DFT results

Q: What does PET-OMat-S (machine-learned potential) give for Ti2Os3P2 (R3m)?
A: The formation energy per atom is -0.39 eV atom⁻¹.

Task: estimate the DFT-LDA result for ZrIrLiAl (F-43m, no. 216).
Answer: average volume per atom 15.1 Å3/atom

Q: What does AM05 give for BaCa₄Cd (P4/mmm, no. 123) ((001) biaxial strain, ε = -3%)?
A: The average volume per atom is 36.9 Å3/atom.

Task: estimate the r²SCAN result for La2PdPtIn2Ga4 (C222).
Answer: calculated density 8.615 g/cm^3, average nearest-neighbor distance ⟨d_NN⟩ 2.716 angstrom, unit-cell edge length a 6.149 angstrom, b-axis lattice constant 11.10 angstrom, c-axis length 6.144 angstrom and average distance from Pd to its 4 nearest neighbors 2.672 angstrom